Calculated properties

gas-phase silylation reaction RhCl3 + Si2H6 → Rh(SiH3)Cl2 + SiH3Cl | ωB97X-D3(BJ) | second-reactant Si-Si bond length for the bond that reacts: 2.33 angstrom | second-reactant Si–Si Mayer bond order for the bond that reacts: 0.95 | net atomic charge of the reacting Si in reactant 2 by Hirshfeld partitioning: 0.2 e
intermediate in the aqueous cleavage of the Si-Si bond of SiF3-SiH3 (a cluster model of silicon) by HF, 3 further explicit waters, etchant at 1 mol/L, associative path; at this point: adduct | B3LYP-D4/C-PCM | d(Si–Si) for the bond to the leaving group: 2.344 angstrom
first transition state in the aqueous cleavage of the Si-Si bond of SiH2(OH)-SiF3 (a cluster model of silicon) by HF2⁻, 3 further explicit waters, etchant at 1 mol/L, associative path; at this point: Si-F forms | B3LYP-D4/C-PCM | d(Si–Si) for the bond to the leaving group: 2.365 angstrom | imaginary frequency magnitude: 54 cm⁻¹ | Si-F distance (forming bond): 2.470 angstrom | angle of the bond being formed to the leaving-group bond: 176 degrees
second transition state in the aqueous oxidation of the Si-Si bond of SiF3-Si(SiH3)3 (a cluster model of silicon) by peracetic acid, 3 further explicit waters, etchant at 1 mol/L, multistep oxidation; at this point: Si-O forms, Si-Si breaks, O-O breaks and H transfer | B3LYP-D4/C-PCM | d(Si–Si) for the bond to the leaving group: 2.426 angstrom | imaginary frequency magnitude: 442 cm⁻¹
the second transition state in the aqueous oxidation of the Si-Si bond of Si(SiH3)(PH2)(OH)-SiH3 (a cluster model of silicon with phosphorus) by H2O2, 3 further explicit waters, etchant at 1 mol/L, multistep oxidation; at this point: Si-O forms, Si-Si breaks, O-O breaks and 2 H transfers | B3LYP-D4/C-PCM | d(Si–Si) for the bond to the leaving group: 2.452 angstrom | imaginary frequency magnitude: 172 cm⁻¹
intermediate in the aqueous cleavage of the Si-Si bond of Si(GeH3)2(OH)-SiH3 (a cluster model of SiGe) by HF, 3 further explicit waters, etchant at 1 mol/L, associative path; at this point: adduct | B3LYP-D4/C-PCM | d(Si–Si) for the bond to the leaving group: 2.349 angstrom | new Si–F bond length: 1.791 angstrom | angle between the newly formed bond and the leaving-group bond: 92 degrees
first intermediate in the aqueous cleavage of the Si-Si bond of Si(SiH3)F2-SiH3 (a cluster model of silicon) by water (helped by ethylenediamine), 3 further explicit waters, etchant at 1 mol/L, associative path; at this point: adduct | B3LYP-D4/C-PCM | d(Si–Si) for the bond to the leaving group: 2.362 angstrom | new Si–O bond length: 1.675 angstrom | angle between the newly formed bond and the leaving-group bond: 120 degrees
the first transition state in the aqueous cleavage of the Si-Si bond of SiF-Si at a corner of a ten-atom cage cut from silicon and capped with H, as on a (111) face (a cluster model of silicon) by F⁻, 3 further explicit waters, etchant at 1 mol/L, associative path; at this point: Si-F forms | B3LYP-D4/C-PCM | d(Si–Si) for the bond to the leaving group: 2.347 angstrom | imaginary frequency magnitude: 101 cm⁻¹ | Si-F distance (forming bond): 2.222 angstrom | angle of the bond being formed to the leaving-group bond: 84 degrees
first transition state in the aqueous cleavage of the Si-Si bond of Si(OH)3-SiH3 (a cluster model of silicon) by HF with HCl, 3 further explicit waters, etchant at 1 mol/L, its parts already together, associative path; at this point: Si-F forms and H transfer | B3LYP-D4/C-PCM | d(Si–Si) for the bond to the leaving group: 2.329 angstrom | imaginary frequency magnitude: 198 cm⁻¹ | Si-F distance (forming bond): 2.211 angstrom | angle of the bond being formed to the leaving-group bond: 75 degrees
gas-phase silylation reaction SiHCl3 + Si2H6 → SiH3SiHCl2 + SiH3Cl | ωB97X-D3(BJ) | Si-Si distance (new bond in the first product): 2.32 Å | Si-Si Mayer bond order (new bond in the first product): 0.93 | Hirshfeld (stockholder) charge on the silicon atom at the site of reaction in the first product: 0.26 e | Si-Cl bond length in the second product (bond formed by the reaction): 2.05 angstrom | Mayer bond order of the new Si-Cl bond in the second product: 1.13 | q_Hirshfeld(Si) in product 2: 0.34 e
transition state in the aqueous oxidation of the Si-Si bond of Si(SiH3)2(OH)-SiH3 (a cluster model of silicon) by Br2, 3 further explicit waters, etchant at 1 mol/L, one-step oxidation; at this point: 2 Si-Br bonds form, Si-Si breaks and Br-Br breaks | B3LYP-D4/C-PCM | d(Si–Si) for the bond to the leaving group: 2.513 angstrom | imaginary frequency magnitude: 102 cm⁻¹ | Si-Br distance (forming bond): 2.904 angstrom | angle of the bond being formed to the leaving-group bond: 65 degrees
first intermediate in the aqueous cleavage of the Si-Si bond of SiH2(SiH3)-SiH3 (a cluster model of silicon) by HO2⁻ (keeping its O-O bond), 3 further explicit waters, etchant at 1 mol/L, associative path; at this point: adduct | B3LYP-D4/C-PCM | d(Si–Si) for the bond to the leaving group: 2.357 angstrom | new Si–O bond length: 1.985 angstrom | angle between the newly formed bond and the leaving-group bond: 86 degrees
first transition state in the aqueous cleavage of the Si-Si bond of SiH2(SiH3)-SiH3 (a cluster model of silicon) by water (helped by ethylenediamine), 3 further explicit waters, etchant at 1 mol/L, associative path; at this point: Si-O forms and H transfer | B3LYP-D4/C-PCM | d(Si–Si) for the bond to the leaving group: 2.341 angstrom | imaginary frequency magnitude: 95 cm⁻¹ | Si-O distance (forming bond): 2.376 angstrom | angle of the bond being formed to the leaving-group bond: 86 degrees
the first transition state in the aqueous cleavage of the Si-Si bond of Si(OH)2F-SiH3 (a cluster model of silicon) by water, 3 further explicit waters, in pure water, associative path; at this point: Si-O forms and H transfer | B3LYP-D4/C-PCM | d(Si–Si) for the bond to the leaving group: 2.353 angstrom | imaginary frequency magnitude: 196 cm⁻¹ | Si-O distance (forming bond): 1.840 angstrom | angle of the bond being formed to the leaving-group bond: 93 degrees
intermediate in the aqueous oxidation of the Si-Si bond of Si(OH)2F-SiH3 (a cluster model of silicon) by peracetic acid, 3 further explicit waters, etchant at 1 mol/L, multistep oxidation; at this point: adduct | B3LYP-D4/C-PCM | d(Si–Si) for the bond to the leaving group: 2.366 angstrom
second intermediate in the aqueous cleavage of the Si-Si bond of SiH2(OH)-Si(SiH3)3 (a cluster model of silicon) by HF, 3 further explicit waters, etchant at 1 mol/L, associative path; at this point: with the bond broken and a new group on the center | B3LYP-D4/C-PCM | d(Si–Si) for the bond to the leaving group: 4.866 angstrom | new Si–F bond length: 1.628 angstrom | angle between the newly formed bond and the leaving-group bond: 147 degrees
first transition state in the aqueous oxidation of the Si-Si bond of Si(OSiH3)(SiH3)(OH)-SiH3 (a cluster model of silicon with oxygen) by HO2⁻, 3 further explicit waters, etchant at 1 mol/L, multistep oxidation; at this point: Si-O forms | B3LYP-D4/C-PCM | d(Si–Si) for the bond to the leaving group: 2.345 angstrom | imaginary frequency magnitude: 47 cm⁻¹ | Si-O distance (forming bond): 2.334 angstrom | angle of the bond being formed to the leaving-group bond: 80 degrees
the transition state in the aqueous oxidation of the Si-Si bond of SiH3-SiH3 (a cluster model of silicon) by peracetic acid, 3 further explicit waters, etchant at 1 mol/L, one-step oxidation; at this point: 2 Si-O bonds form, Si-Si breaks, O-O breaks and H transfer | B3LYP-D4/C-PCM | d(Si–Si) for the bond to the leaving group: 2.431 angstrom | imaginary frequency magnitude: 519 cm⁻¹ | Si-O distance (forming bond): 2.619 angstrom | angle of the bond being formed to the leaving-group bond: 43 degrees
first intermediate in the aqueous cleavage of the Si-Si bond of SiH2-SiH2 in the ring SiH2(SiH2)5 (a cluster model of amorphous silicon) by water, 3 further explicit waters, in pure water, associative path; at this point: adduct | B3LYP-D4/C-PCM | d(Si–Si) for the bond to the leaving group: 2.352 angstrom | new Si–O bond length: 1.894 angstrom | angle between the newly formed bond and the leaving-group bond: 93 degrees
first transition state in the aqueous cleavage of the Si-Si bond of SiH2-SiH2 in the ring SiH2(SiH2)3 (a cluster model of amorphous silicon) by HF, 3 further explicit waters, etchant at 1 mol/L, associative path; at this point: Si-F forms and 2 H transfers | B3LYP-D4/C-PCM | d(Si–Si) for the bond to the leaving group: 2.516 angstrom | imaginary frequency magnitude: 84 cm⁻¹ | Si-F distance (forming bond): 1.878 angstrom | angle of the bond being formed to the leaving-group bond: 173 degrees
first intermediate in the aqueous oxidation of the Si-Si bond of SiH2(OH)-SiH2PH2 (a cluster model of phosphorus-doped silicon) by H2O2, 3 further explicit waters, etchant at 1 mol/L, multistep oxidation; at this point: adduct | B3LYP-D4/C-PCM | d(Si–Si) for the bond to the leaving group: 2.368 angstrom
the second intermediate in the aqueous cleavage of the Si-Si bond of SiH2(OH)-SiH3 (a cluster model of silicon) by HF2⁻, 3 further explicit waters, etchant at 1 mol/L, associative path; at this point: with the bond broken and a new group on the center | B3LYP-D4/C-PCM | d(Si–Si) for the bond to the leaving group: 4.076 angstrom | new Si–F bond length: 1.631 angstrom | angle between the newly formed bond and the leaving-group bond: 172 degrees
transition state in the aqueous oxidation of the Si-Si bond of Si(BH3⁻)(SiH3)(OH)-SiH3 (a cluster model of silicon with boron) by H2O2, 3 further explicit waters, etchant at 1 mol/L, one-step oxidation; at this point: 2 Si-O bonds form, Si-Si breaks, O-O breaks and 5 H transfers | B3LYP-D4/C-PCM | d(Si–Si) for the bond to the leaving group: 2.468 angstrom | imaginary frequency magnitude: 585 cm⁻¹ | Si-O distance (forming bond): 2.764 angstrom | angle of the bond being formed to the leaving-group bond: 47 degrees
second transition state in the aqueous cleavage of the Si-Si bond of SiH3-SiH3 (a cluster model of silicon) by HF2⁻ with NH4⁺, 3 further explicit waters, etchant at 1 mol/L, its parts already together, associative path; at this point: Si-Si breaks and H transfer | B3LYP-D4/C-PCM | d(Si–Si) for the bond to the leaving group: 2.589 angstrom | imaginary frequency magnitude: 220 cm⁻¹